According to DFT (PBEsol), the (100) face of In5Ni2Zr (I4/mmm, No. 139) (10.8 Å film) has a surface energy of 1.16 J/m².
According to DFT (r2SCAN), a (001) surface slab of AlGaSc (about 8 Å thick (on the ordered crystal's own axes), with In for the outermost Ga) has a work function of 3.63 eV.
According to DFT (PBEsol), Ag5Pd3 (C2/m) has a calculated band gap of 0.00 eV.
At the DFT (r2SCAN) level, Y3ZnAg2 (P-3m1) shows a volume of 23.5 Å³ per atom.
At the r2SCAN+SOC level, a hafnium dopant on a calcium site (Hf_Ca) (15-fold site) in Ga3Cu8Ca3 (P-1, No. 2) (1 in 6) (remark: doubtful: it includes the strain energy of another functional's geometry) shows a substitution energy of -0.17 eV.
At the hybrid DFT (HSE06) level, the (010) surface of Hf3Rh2PdGaAl2 (Amm2) (18.6 Å film) shows a calculated band gap of 0.00 eV.
At the DFT (r2SCAN) level, a nickel dopant on a platinum site (Ni_Pt) (next to 8 Pt and 4 V) in Pt6VTi (P4/mmm, No. 123) (1 in 24) (remark: doubtful) shows a density of states within about 0.4 eV of the Fermi level of 0.658 states/eV per atom, a spin polarisation near the Fermi level of 49.63 %, a net spin moment of the cell of 5.714 μB and a largest spin moment on one atom of 1.777 μB.
At the optB88-vdW level, NiVBaP2 (I-4m2, No. 119) shows a net moment of 0.19 μB per atom.
According to DFT (r2SCAN), the (101) face of Zn2La3Sr (P4/mmm, No. 123) (14.5 Å film) has a calculated band gap of 0.00 eV.
At the DFT (r2SCAN) level, As substituting for Ge in Ti5Ge2Bi (Fmmm) (1 in 8) shows a lattice constant a of 9.557 Å, a lattice constant b of 9.543 Å, a lattice constant c of 12.14 Å, a mean distance from the doped site to its 9 nearest neighbours of 2.645 Å and a change in volume per atom of -0.161 %.
According to DFT (PBEsol), an oxygen dopant on a fluorine site (O_F) in cubic calcium fluoride (12.5% O) has a net spin moment of the cell of 1 μB and a largest spin moment on one atom of 0.820 μB.
In experiments on Fe3O4 (Fd-3m), the ordered moment is 3.7 μB (powder, for Fe, 298 K, B (octahedral) site, room temperature uncertain). According to r2SCAN+rVV10, magnetite (iron(II,III) oxide) has a density of states within about 0.4 eV of the Fermi level of 0.472 states/eV per atom, a spin polarisation near the Fermi level of -99.89 % and a largest spin moment on one atom of 3.962 μB.